DFT results

anatase (TiO2), Ge atom occupying a Ti lattice site (GeTi) / DD-RSH-CAM (remark: this charge state isn't settled) / distance from the Ge atom to its nearest neighbour, O (charge +2): 1.79 Å / displacement of the Ge atom from the lattice site (charge +2): 0.27 Å
antiferroelectric PbZrO3, Ge atom occupying a Pb lattice site (GePb), 4-fold oxygen-coordinated 4g site, mean bond distance 2.50 Å / r2SCAN / distance from the Ge atom to its nearest neighbour, O (charge +2): 1.80 Å / displacement of the Ge atom from the lattice site (charge +2): 0.68 Å / distance from the Ge atom to its nearest neighbour, O (charge 0): 1.97 Å / displacement of the Ge atom from the lattice site (charge 0): 0.48 Å / distance from the Ge atom to its nearest neighbour, O (charge -2): 2.03 Å / displacement of the Ge atom from the lattice site (charge -2): 0.37 Å